Simulation summary

scalar-relativistic r2SCAN gives the isolated neutral Sc–In diatomic system (μ < 0 if In is δ−, lowest-energy electronic solution found) a dipole at 1.3 Å internuclear separation of -1.82 D, a dipole at 1.4 Å internuclear separation of -2.06 D, a dipole at 1.5 Å internuclear separation of -2.10 D, a dipole at 1.6 Å internuclear separation of -3.52 D, a dipole at 1.8 Å internuclear separation of -2.26 D and a dipole at 2 Å internuclear separation of -2.10 D. RPBE//rev-vdW-DF2 gives the reaction RuF5* + H* → RuF4* + HF* on Ru(0001) (remark: probably too high; only an estimate, as no saddle converged) a transition-state energy relative to the separately adsorbed reactants of 1.58 eV. CCSD(T)//ωB97X-D3(BJ) gives the reaction Al(CF₃)Cl(g) → Al(CF₃)(g) + Cl(g) (remark: not checked against measurements) a bond strength (BDE, 0 K) of 3.33 eV. DD-r2SCAN gives rhodium at the gallium position in InGaZnO₄ (IGZO) (space group P2/m) (ordered cations, spin moment of 2 μB in the 0 charge state and 1 μB in the -1 charge state) (remark: such barriers missed their lab check, and real ones can be far lower) a classical electron capture barrier at charge 0 from the configuration coordinate diagram of 0.04 eV, a Marcus barrier height for electron trapping at the defect with charge 0 of 0.04 eV and an E_b (Marcus), hole capture, q = -1 of 1.35 eV. ωB97M-V//ωB97X-D3(BJ) gives the gas-phase dissociation ZnMe2(SMe2) → ZnMe(SMe2) + CH3 (remark: not checked against measurements) a bond strength (BDE, 0 K) of 3.20 eV. r2SCAN+rVV10 predicts that the reaction Si2H6(g) → SiH3* + SiH3* (dissociative adsorption) at two neighbouring rebonded atoms at a step's foot (bare Ge and bare Ge) on otherwise H-covered Si(001)-2×1 with rebonded SB steps (4.73 nm² cell) (remark: not checked against measurements) has a pre-reaction adsorption energy, negative when bound of -0.44 eV and a reaction energy from separated reactants to product of -2.35 eV. r2SCAN ΔSCF on r2SCAN+rVV10 geometries gives a Cl atom (in CH3Cl2Si; bonded to Si) of reacted SiMeCl3 (split into CH3Cl2Si (on Ir) and Cl (on Ir)) on bare Ir(111) (coverage 0.98 per nm²) (remark: not checked against measurements; other products may be lower) a core-level Cl 2p3/2 binding-energy shift (relative to Cl bonded to Si in gaseous SiMeCl3, after adding the adsorbate-free surface's work function) of -1.99 eV, an initial-state part of the Cl 2p3/2 shift (relative to Cl bonded to Si in gaseous SiMeCl3, after adding the adsorbate-free surface's work function) of 0.23 eV and a final-state (screening) part of the Cl 2p3/2 shift (relative to Cl bonded to Si in gaseous SiMeCl3, after adding the adsorbate-free surface's work function) of -2.22 eV. PBE0-D3(BJ) on r2SCAN+rVV10 geometries predicts that one NH3 molecule in SiO₂ (amorphous, Si:OH = 6:1, model formula Si₃₆O₇₅H₆) (at the bottleneck in one periodic cell, closest contact 2.01 Å between H of the gas and O of the glass, opening centred 0.6 Å from the nearest atom of the undisturbed structure) (remark: not checked against measurements; the glass is a bond-switching model; what the saddle joins is unconfirmed; the barrier is only a lower bound for its path; a lower path may be missing) has a permeation activation energy E_P (maximum along the most favorable pathway through the glass, measured from the free gas) of 0.56 eV and a migration barrier from the lowest-energy site to the highest saddle point on the most favorable path through the glass of 1.39 eV. r2SCAN gives Mo2SbS2 (space group P21/m) (r2SCAN structure, axes b < a < c) a Fermi velocity averaged over the Fermi surface of 4.12 ×10⁵ m/s. HSE06 gives aluminum at the silicon position in HfSiO₄ (hafnium silicate) (space group I4₁/amd) (spin state with total moment 2 μB for defect charge +1 and 1 μB for defect charge 0) (remark: the same atoms are lower as another defect; such values missed their lab check) an energy of the effective phonon mode at charge +1, 1D configuration coordinate for the +1/0 transition of 28 meV, a Franck–Condon relaxation energy in charge state 0 after a vertical transition from charge state +1 of 0.99 eV, a Huang-Rhys parameter for charge state 0, from the relaxed geometry of charge state +1 of 24, an energy of the effective phonon mode at charge 0, 1D configuration coordinate for the +1/0 transition of 33 meV and a luminescence band width at 0 K for capture of an electron by the defect with charge +1 of 0.46 eV. HSE06 gives V_O defect in the interface region of a-SiO₂ on a-InGaZnO₄ (interface 2, depth 1.5 Å into a-SiO₂, 2 silicon neighbors) (remark: one site in one model; one charge is only metastable; includes a wider rearrangement of the stack; the carrier is trapped on other atoms nearby; a lower state of another sort isn't counted; not converged with the cell's size; this method missed its lab check) a (+1/0) charge transition level above the VBM of amorphous SiO₂ of 3.95 eV and a CTL (+1/0) depth below the a-SiO₂ CBM of 3.52 eV. DD-RSH-CAM predicts that Y on Si's site in α-Si3N4 (space group P31c) (on the 6c site with 4 N neighbours at a mean 1.74 Å) (remark: this method missed its lab check) has a minimum stable charge state of -1 e.